Calculations on PbHgSnS$_3$ (space group P3m1, no. 156) with PBEsol yield a theoretical density of 7.444 g/cc, a mean nearest-neighbour distance of 2.824 Å, an a of 4.063 Å, a unit cell dimension c of 9.716 Å and an average distance from the Hg site to its 6 nearest neighbors of 2.780 Å.
With PBEsol, we obtain for Fe$_6$In$_2$N (space group P4/mmm, no. 123) a ΔH$_f$ of 0.00 eV/atom.
Calculations on Hf2Fe2Ir2InGa (space group P-4m2) (on the lattice of Hf2Fe2Ir2AlGa) with PBEsol yield a density of states within about 0.4 eV of the Fermi energy of 0.339 states/eV per atom.
With HSE06, we obtain for Cu$_4$Si (space group I4/m, no. 87) (+1% strain applied along the [110] axis) a density of states within about 0.2 eV of the Fermi energy of 0.179 states/eV per atom.
With PBEsol, we obtain for AlBN2 (space group P-4m2) (-3% biaxial strain in the (110) plane) (remark: without LO-TO splitting) a maximum zone-center phonon frequency (no LO-TO splitting) of 1088 cm-1.
With HSE06+D3, we obtain for CH$_4$ (methane) (space group I$\bar{4}$3m, no. 217) (pressurized to 0.5 GPa) an average electron effective mass of 0.64 m_0.
With HISS, we obtain for Ir$_5$Pd (space group P4/mmm, no. 123) (at the lattice parameters of Pt$_5$Pd) a computed band gap E$_g$ of 0.00 eV.
With HSE06, we obtain for SnCu$_3$O$_4$ (space group Fmm2, no. 42) a total magnetic moment per atom of 0.13 μ_B/atom.
With PBEsol, we obtain for RuCu$_4$Al$_5$ (space group C2/m, no. 12) a ΔH$_f$ of -0.27 eV/atom.
Calculations on Rb$_3$RuH$_6$ (space group Fm$\bar{3}$m, no. 225) (pressurized to 3 GPa) with r²SCAN yield an a of 8.503 Å, a theoretical density of 3.928 g/cc, a mean nearest-neighbour distance of 2.052 Å and an average distance from the Ru site to its 6 nearest neighbors of 1.700 Å.
Calculations on Mg$_2$PtSn (space group Cmc2$_1$, no. 36) with TM yield a computed band gap E$_g$ of 0.00 eV.
Calculations on PtCu$_6$Ga (space group P$\bar{6}$m2, no. 187) with PET-OMat-S (machine-learned potential) yield a min. optical phonon freq. at Γ (imag. as negative) of 80.65 cm-1.
With r2SCAN+D3(BJ), we obtain for W$_2$SnS$_6$ (space group P3m1, no. 156) (-1% (0001) biaxial strain) an a of 3.269 Å, a unit cell dimension c of 18.53 Å, a theoretical density of 6.571 g/cc, a mean nearest-neighbour distance of 2.453 Å, a shortest Sn–neighbor distance in the first coordination shell of 2.503 Å and a distance from Sn to its farthest first-shell neighbor of 2.503 Å.
Calculations on Ir$_2$Ni (space group P$\bar{3}$m1, no. 164) (+0.75% (11$\bar{2}$0) biaxial strain) with r2SCAN+rVV10 yield a density of states within about 0.2 eV of the Fermi energy of 1.183 states/eV per atom, a Fermi-surface average of v$_F$ of 4.249 10⁵ m/s, a strain energy of 3.043 meV/atom and a mean biaxial stress (tension positive) of 4.938 GPa.
Calculations on W6Ni7 (space group R-3m) (+1.5% biaxial strain in the (0001) plane, other dimensions held) with r2SCAN-L yield a density of states within about 0.4 eV of the Fermi energy of 1.117 states/eV per atom.
Calculations on LaOs2Hg2C (space group P4/mmm) with r2SCAN+SOC yield a cell volume per atom of 18.2 Å3/atom.
With PBEsol+DMFT, we obtain for Ni5In2Sn (space group I4/mmm) a largest persistent d-electron local moment in the paramagnet of 0.297 μ_B, a maximum instantaneous local moment of a d shell of 1.031 μ_B and a quasiparticle mass enhancement of 1.566.
Calculations on Ni$_2$AuIn (space group F$\bar{4}$3m, no. 216) with PBEsol yield a density of states within about 0.2 eV of the Fermi energy of 0.632 states/eV per atom and a Fermi-surface average of v$_F$ of 5.469 10⁵ m/s.
With MACE-MPA-0 (machine-learned potential), we obtain for YScSe (space group P4/nmm) (-0.8% biaxial strain in the (001) plane) a cell volume per atom of 21.8 Å3/atom.
With LDA, we obtain for ZrSe$_3$ (zirconium triselenide) (space group Cmcm, no. 63) a computed smallest direct gap of 0.483 eV.
Calculations on MnP-type molybdenum monoarsenide (shear strain of +2.25% between the [001] and [010] directions) with r²SCAN yield a mean nearest-neighbour distance of 2.537 Å, a shortest Mo–neighbor distance in the first coordination shell of 2.537 Å and a distance from Mo to its farthest first-shell neighbor of 2.686 Å.
With HSE06, we obtain for Al4W2Mo3 (space group P-3m1) (remark: doubtful: it includes the strain energy of another functional's geometry) a ΔH$_f$ of 0.09 eV/atom.
With PBEsol, we obtain for AgSn$_2$Sb$_3$ (space group Cm, no. 8) an average distance from the Ag site to its 4 nearest neighbors of 2.667 Å.
Calculations on Be2Ag4SiGeSe8 (space group Amm2) with PET-MAD-S 1.6 (machine-learned potential) yield a cell volume per atom of 22.7 Å3/atom.
Calculations on CoPdAs (space group P4/nmm, no. 129) (at the lattice parameters of CoCuAs) with PBEsol+DMFT yield a largest persistent d-electron local moment in the paramagnet of 0.072 μ_B, a maximum instantaneous local moment of a d shell of 1.369 μ_B and a quasiparticle mass enhancement of 1.229.
With PET-OMAD-S (machine-learned potential), we obtain for In$_3$Al$_4$AsBi$_6$ (space group R3m, no. 160) a second-order elastic constant C$_{44}$ of 18.44 GPa, a Hill-averaged Poisson ratio of 0.293, a polycrystalline longitudinal elastic wave velocity v$_l$ of 3.291 km s⁻¹, a transverse elastic wave velocity in the polycrystal of 1.782 km s⁻¹ and a Debye temperature (elastic) of 184.5 K.
Calculations on NaGaCl3Br (space group Cm) (Cm order with 44% unlike pairs) with r²SCAN (remark: doubtful) yield a direction-averaged hole mass m$_h$ (harmonic mean) of 2.093 m_0.
With rVV10, we obtain for VW$_3$S$_4$Se$_4$ (space group Imm2, no. 44) a ΔH$_f$ of -0.70 eV/atom.
With MACE-MPA-0 (machine-learned potential), we obtain for Ba2PbScTi2O9 (space group P-3m1) a K$_0$ of 136 GPa.
With PET-MAD-S 1.6 (machine-learned potential), we obtain for Cs$_2$TiF$_2$Br$_2$Cl$_2$ (space group Fmmm, no. 69) (remark: without LO-TO splitting) a maximum zone-center phonon frequency (no LO-TO splitting) of 648 cm-1.
Calculations on HfTi$_2$PdNi$_3$As$_4$ (space group Pm, no. 6) with vdW-DF yield a density of states within about 0.4 eV of the Fermi energy of 0.402 states/eV per atom.
Calculations on Zr$_6$CN$_4$O (space group C2, no. 5) (+3% (001) biaxial strain) with PET-OMat-S (machine-learned potential) yield a cell volume per atom of 12.8 Å3/atom.